Calculated properties

When Ti(OMe)4 adsorbed on bare Ge(100), with buckled dimers (p(2×2)) (coverage 0.78 per nm², intact) is calculated with RPBE-D3//r2SCAN+rVV10 (remark: the same calculation in r2SCAN+rVV10 missed its lab check; counts from the monomer, though the vapour can be largely dimers), the adsorption energy, defined as E(adsorbate/surface) − E(surface) − E(free adsorbate) is -0.86 eV.
When the bond scission of adsorbed SiSiSi that gives Si2* and Si* on molybdenum (110) is calculated with harmonic transition-state theory on RPBE//rev-vdW-DF2 (remark: no saddle, as the path falls straight to the products), the log10 of the forward rate constant in s⁻¹ at 200 °C is 6.3, the log10 of the forward rate constant in s⁻¹ at 300 °C is 7.4, the log10 of the forward rate constant in s⁻¹ at 400 °C is 8.2 and the log10 k_b (s⁻¹ per site, unit coverages) at 300 °C is 6.1.
We ran transition-state theory on optB88-vdW//r2SCAN+rVV10 on MoO2Cl2 adsorbed on a full inhibitor layer of ethanethiol (bound by EtSH + OH* → C2H5S* + H2O; 4.5 per nm²) on amorphous Al2O3 film surface with an areal OH density of 7.2/nm² (1.11 nm² slab cell, gas phase at 10 Pa) (remark: not checked against measurements; one patch of a glass that a learned potential made; the slab has a lower form; with estimated vibrations) and found that its log10 θ_eq of the intact molecule at 400 °C, neglecting reactions is -7.7.
We ran DFT-r2SCAN on an In atom (bonded to 5 O; 3.73 Å from the defect) at an O vacancy holding two H (charge +2; as one H on metal and a hydroxyl; the missing O was bonded to 2 In and 2 Zn; nearest metals In at 2.2 Å, In at 2.6 Å, Zn at 2.7 Å, Zn at 3.0 Å and In at 3.8 Å) in amorphous oxide with a metal composition of In:Ga:Zn = 2:1:2 (remark: such values missed their lab check, which had only other elements; a learned potential made the glass; the structure isn't a minimum in HSE06; the sign means little, as η is near 1) and found that its ¹¹⁵In nuclear quadrupole coupling constant (C_Q) is 233 MHz and its η_Q is 0.95.
When chromium on the gallium site in ZnGaInO4 (P2/m) (Ga and Zn ordered in rows, charge +1, spin 1, about Cs symmetry, nucleus: O with 1 Cr at 1.90 Å and 3 In at 2.23 to 2.27 Å, 1.9 Å from the atom with the most spin) is calculated with DFT-HSE06, the p-orbital spin population in the atom's PAW sphere is 0.004 electrons.
We ran harmonic transition-state theory on r2SCAN+rVV10//rev-vdW-DF2 on the elementary step Al(CH3)2ClF* → Al(CH3)ClF* + CH3* on Al-terminated γ-phase TiAl(110) (remark: the same calculation in rev-vdW-DF2 missed its lab check on barriers; the slab's lower magnetic state isn't used) and found that its log10 of the forward rate constant in s⁻¹ at 200 °C is 3.2, its log10 of the forward rate constant in s⁻¹ at 300 °C is 4.6, its log10 of the forward rate constant in s⁻¹ at 400 °C is 5.7 and its log10 k_b (s⁻¹ per site, unit coverages) at 300 °C is 4.2.
We ran DFT-HSE06 on V_O–F complex near the a-Al2O3/a-SiO2 interface (1.2 Å into the a-Al2O3 from interface 1) (remark: one site in one model; not checked against measurements) and found that its F binding energy relative to interstitial F 5.1 Å into a-Al2O3, positive if bound, E_F at the CBM of a-Al2O3 is -1.79 eV.
We ran r2SCAN+rVV10 on (Ga, Ta) co-doped SrHfO3 perovskite (1 Ga and 1 Ta on Hf sites per 8 f.u.) (lowest-energy arrangement identified, zero stress, space group P-1) (remark: not checked against measurements) and found that its relative contribution of O orbitals to the VB edge is 0.96, its fractional contribution of tantalum to the conduction band edge is 0.50, its fractional contribution of hafnium to the conduction band edge is 0.35 and its fractional contribution of oxygen to the conduction band edge is 0.10.
When the asymmetric 24° grain boundary (-2 -8 10 5)/(-11 5 6 3) in hcp Ru is calculated with DFT-r2SCAN, the largest void radius, taken to atomic centers with no atomic radius subtracted is 2.10 angstrom.
When Rh3LuB2 (P6/mmm) (monocrystalline with (10-10) top facet, current flow along [0001], zero surface specularity) is calculated with r2SCAN + a Boltzmann size-effect model (remark: not checked against measurements; its bulk resistivity comes from a calculation that missed its lab check), the electrical resistivity as a 5 nm thin film at 295 K is 18.9 μΩ cm, the electrical resistivity as a 10 nm thin film at 295 K is 17.4 μΩ cm and the electrical resistivity as a 20 nm thin film at 295 K is 16.6 μΩ cm.
When ZnMe2 adsorbed on Si(100)-(2×1), with one H on each dimer atom (coverage 0.85 per nm², intact) is calculated with RPBE-D3//r2SCAN+rVV10 (remark: not checked against measurements; at best metastable, as a reacted form is lower in r2SCAN+rVV10), the adsorption energy, defined as E(adsorbate/surface) − E(surface) − E(free adsorbate) is -0.39 eV.
When the gas-phase reaction SiH2Br2 → SiHBr + HBr is calculated with ωB97M(2)//PBE0-D3(BJ), the ΔH(298 K) of reaction is 269.1 kJ mol⁻¹.
We ran DFT-r2SCAN on substitutional Ag on Mo sites at the (112)[1-10] symmetric tilt grain boundary of C11b-MoSi2 (Mo-site substitution at the loosest site, GB area per solute 0.82 nm²) (remark: not checked against measurements) and found that its segregation energy relative to a substitutional site in bulk MoSi2 (negative = favorable segregation) is -0.90 eV.
We ran LAK on r2SCAN geometries on an O atom (bonded to 3 Ga; 3.01 Å from the defect) at an O vacancy (charge +2; the missing O was bonded to 3 Ga; nearest metals Ga at 2.4 Å, Ga at 2.5 Å, Ga at 2.6 Å, Ga at 3.5 Å and Ga at 3.5 Å) in amorphous Ga2O3 (remark: such values missed their lab check; a learned potential made the glass; includes a lasting rearrangement of the glass) and found that its oxygen-17 quadrupolar coupling C_Q is 4.80 MHz.
When two layers of pseudomorphic Nb on Ta(110) is calculated with RPBE (remark: the added element's arrangement is assumed), the electron work function is 4.3 eV.
When the initial uptake of bis(ethylcyclopentadienyl)ruthenium after the inhibitor diethyl sulfide (100 Pa; a full layer wherever it stays) on bare Cu(111) versus methylated amorphous SiO2 (a model of SiOCH), with 2.8 Si-CH3 and 1.4 OH per nm² (partial pressure of the precursor: 10 Pa) is calculated with transition-state theory on r2SCAN+rVV10 (no better than guessing on published processes) (remark: this method missed its lab check on sticking probabilities; first steps on ideal surfaces, not a film's selectivity; one patch of a glass that a learned potential made; the slab may have a lower form; this approach missed its lab check on selectivity; uptake on Cu(111) is rough; uptake on SiOCH may be too high), the log10 of the uptake rate ratio of Cu(111) to SiOCH at 250 °C is 5.0 and the log10 of the uptake rate ratio of Cu(111) to SiOCH at 350 °C is 12.6.
We ran HSE06//r2SCAN+rVV10 on the reaction OH(surface) + HF(g) → F(surface) + H2O(g) on a-HfO2 (initially 6.7 OH/nm²) with 3.3 OH/nm² replaced by F (A = 1.20 nm² per surface cell) (remark: not checked against measurements; a rebuilt layer, which a real surface needn't reach; one patch of a glass that a learned potential made) and found that its ΔE_r averaged over coverage from 0 to this value is -0.58 eV and its mean reaction energy between 1.7 nm⁻² and this coverage is -0.50 eV.
We ran DFT-PBEsol on vacancy-compensated N-doped Hf0.5Zr0.5O2 (monoclinic, P21/c) with 6.25% N on anion sites and 3.12% vacancies on O sites (zero stress, one Hf16Zr16O58N4 special quasirandom structure (SQS)) (remark: not checked against measurements) and found that its E − E_Pca2_1 is -62.5 meV per formula unit.
We ran HSE06 on r2SCAN geometries on a Ga atom (bonded to 4 O; to 5 O without the defect; 3.86 Å from the defect) at interstitial H (charge +1; as a hydroxyl; nearest metals Ga at 2.6 Å, In at 2.6 Å, In at 2.6 Å, In at 3.0 Å and Zn at 3.2 Å) in amorphous oxide with a metal composition of In:Ga:Zn = 3:1:1 (remark: such values missed their lab check; a learned potential made the glass) and found that its C_Q (e²qQ/h) of ⁷¹Ga is 8.5 MHz.
We ran DD-PBE0 on HSE06 geometries on Sn on Si's site next to interstitial O in alpha-quartz SiO2 (P3221) (charge +2, spin 1, about C1 symmetry, nucleus: O with 1 O at 1.22 Å, part of the defect and with the most spin) and found that its ¹⁷O isotropic hyperfine coupling constant is -57.0 MHz, its b(¹⁷O) in A∥ = a + 2b is 58.9 MHz, its electric quadrupole interaction constant eQV_zz/h of O-17 is -7.52 MHz and its Voronoi spin population of the atom is 1.221 electrons.
We ran DFT-r2SCAN on an O atom (bonded to 2 In and 2 Zn; 2.79 Å from the defect) at an O vacancy holding one H (charge +1; as H on metal; the missing O was bonded to 1 In, 1 Ga and 2 Zn; nearest metals Zn at 1.8 Å, Zn at 2.1 Å, In at 2.5 Å, Ga at 2.9 Å and Zn at 3.4 Å) in amorphous oxide with a metal composition of In:Ga:Zn = 4:2:3 (remark: not checked against measurements; a learned potential made the glass; without the cell's charged background, about 0.2 eV higher per unit of positive charge; with the core hole its sign may differ) and found that its initial-state O 1s core-level binding energy shift relative to the O average in the defect-free film is 0.50 eV and its initial-state ΔBE(O 1s) vs. the same atom without the defect is 0.23 eV.
We ran DFT-PBEsol on O migration by the interstitial mechanism in rock-salt TiN (Fm-3m) (path: the lowest for long-range travel) (remark: not checked against measurements) and found that its lowest principal value of the migration dipole tensor, P_saddle − ⟨P_ground⟩ with the ground state averaged over its orientations (positive when it dilates the lattice) is -0.1 eV, its intermediate principal value of the saddle-point elastic dipole tensor relative to the orientation-averaged ground state (positive = expansive) is -0.1 eV and its largest principal value of the saddle-point elastic dipole tensor relative to the orientationally averaged ground-state dipole tensor (positive for lattice expansion) is 3.8 eV.
We ran DFT (LDA) on the polar Pca2₁ phase of HfO2 with 6.25 cat.% Ce ((111) epitaxial film, +3% biaxial strain, alloy modeled by one Hf30Ce2O64 SQS) (remark: not checked against measurements) and found that its ε_r^S (static, mean) is 26.6, its through-thickness static dielectric constant at fixed strain is 24.5, its orientationally averaged ε_∞ is 5.32, its static dielectric constant for E ∥ a (long axis), clamped cell is 22.1, its constant-strain static dielectric constant, b-axis component is 29.3 and its static dielectric constant along the polar c axis at fixed strain is 28.4.
We ran a collision-limit estimate on ωB97M(2)//PBE0-D3(BJ) on the gas-phase reaction GaMe2(OSiH3) → GaMe2 + OSiH3 (remark: not checked against measurements) and found that its log10 of the upper limit to the high-pressure-limit rate constant (s⁻¹) at 200 °C is -35.3, its log10 of the upper limit to the high-pressure-limit rate constant (s⁻¹) at 300 °C is -25.9 and its log10 of the upper limit to the high-pressure-limit rate constant (s⁻¹) at 400 °C is -19.3.
We ran RPBE on P substituting for Cu at the (112)[1-10] symmetric tilt grain boundary in θ-CuAl2 (one solute atom per 0.83 nm²) (remark: not checked against measurements; the fracture surfaces are metastable) and found that its effect of solute on work of separation, per solute atom, Rice-Wang (positive = cohesion-enhancing, negative = embrittling), ground-state solute site on either fracture surface is -1.33 eV.
When the TiI4 + Si2H6 → Ti(SiH3)I3 + SiH3I silylation transition state in the gas phase (S = 0 pathway) is calculated with ωB97X-D3(BJ), the interatomic distance R(Si-I) of the incipient bond is 2.63 angstrom and the Mayer bond order (MBO) of the Si–I bond being formed is 0.69.
We ran RPBE on r2SCAN geometries on the γ-line for a rigid shift of 1/2[110] on the (001) plane of ZrN (Fm-3m) (remark: not checked against measurements) and found that its unstable SFE with out-of-plane relaxation only is 2226 mJ/m².
We ran a mean-field microkinetic model on rev-vdW-DF2 (worse than guessing on published processes) on the Ir(acac)3/N2O thermal ALD process for Ir on Ir(111) (doses: 10 Pa for 2 s then 100 Pa for 10 s, with 5 s purges, acac: acetylacetonate) (remark: this model missed its lab check; the model has no sink for the precursor's carbon, so any that stays limits growth; no growth of Ir, with solid C favoured; that may be false, as this functional puts deposition too far uphill; not yet steady) and found that its net GPC (Ir, 100 °C) is 0.00 atoms/nm².
When the gas-phase reaction SiHMe(OEt)2 + NH3 → SiH(NH2)(OEt)2 + CH4 is calculated with transition-state theory on CCSD(T)//PBE0-D3(BJ) (remark: not checked against measurements; the barrier from the reactants' complex may be much higher), the log10 k_eff (s⁻¹) per molecule at 100 Pa co-reactant pressure and 200 °C is -21.3, the log10 k_eff (s⁻¹) per molecule at 100 Pa co-reactant pressure and 300 °C is -17.3 and the log10 k_eff (s⁻¹) per molecule at 100 Pa co-reactant pressure and 400 °C is -14.5.
We ran ωB97M-V//ωB97X-D3(BJ) on the reaction SnF2(OH)2⁺(g) → SnF(OH)2⁺(g) + F(g) (remark: not checked against measurements) and found that its E_diss at 0 K is 1.77 eV.
When HCN adsorbed on the Al-terminated Al3Ta(110) surface is calculated with r2SCAN+rVV10//rev-vdW-DF2 (remark: the same calculation in rev-vdW-DF2 missed its lab check), the energy of adsorption (negative = exothermic) is -1.38 eV and the formation energy taking CH4(g), NH3(g) and H2(g) as reference states is 2.21 eV.
When the gas-phase dissociative ionization e⁻ + 4-CF3C6H4NH2 → C7H4F3⁺ (SMILES FC(F)(F)c1cc[c]cc1) + NH2 + 2 e⁻ (parent molecule: 4-(trifluoromethyl)aniline) is calculated with PBE0-D3(BJ)//ωB97X-D3(BJ), the thermochemical threshold at 0 K is 13.21 eV.